Task: estimate the r²SCAN+rVV10 result for Sr6BiSb2As (P21/c).
Answer: calculated spin-orbit-corrected direct band-gap energy 0.87 eV

Task: estimate the r²SCAN+rVV10 result for CsCmGeS4 (P212121).
Answer: Cm spin moment magnitude (with SOC) 6.56 Bohr magnetons

Task: estimate the r2SCAN result for Sr3Pd2Ag7 (R-3m).
Answer: average interband ε₂ between 800 and 2500 nm 34

Task: estimate the r²SCAN+rVV10 result for Sc2BiSb (P63/mmc).
Answer: unscreened intraband plasma energy 2.39 eV, minimum unscreened plasma energy over polarizations 2.13 eV, lowest plasmon energy 15.55 eV, total solar absorptance of an opaque surface 55 %, visible transmittance T_vis at a film thickness of 10 nm 24 % and width of the photon-energy range with hyperbolic dispersion 0.00 eV

Q: What does r2SCAN give for Mg14CuGa (P-6m2)?
A: The electronic DOS at the Fermi energy is 0.29 per eV per atom.

Q: What does r2SCAN give for Ba5MgIn4 (P4/mmm)?
A: The principal EFG component Vzz at the Mg site is 0.26 ×10²¹ V/m², the EFG asymmetry parameter η at the Mg site is 0.00, the magnitude of e²qQ/h at the Mg site is 1.25 MHz and the Mg NQR frequency ν_NQR (highest line) is 0.374 MHz.

Q: What does r2SCAN give for MgSc3S4 (I4/mmm)?
A: The (ρλ)_max (worst transport axis) is 45.3 ×10⁻¹⁶ Ω m².

Q: What does r²SCAN shifted to the HSE06 gap give for Li2(BF4)F (I41/amd)?
A: The energy at which direct absorption first reaches 1 per micrometre is 10.30 eV, the calculated absorption edge offset above Eg is 0.21 eV, the energy at which direct absorption first reaches 10 per micrometre is 12.68 eV, the linear absorption coefficient (direct transitions, 589 nm) is 0.00 per μm and the ideal PCE at 0.5 μm absorber thickness (direct transitions only) is 0.0 %.